According to r2SCAN, Pd4Pt4Al in I4/mmm has a bulk modulus K of 224 GPa.

At the r2SCAN+rVV10 level, KHg2(SO3)Cl3 in Cmc21 shows an elastic constant C$_{11}$ of 29.2 GPa, an elastic constant C$_{12}$ of 10.9 GPa, an elastic constant C$_{13}$ of 10.1 GPa, an elastic constant C$_{22}$ of 32.6 GPa, an elastic constant C$_{23}$ of 18.6 GPa and an elastic constant C$_{33}$ of 31.8 GPa.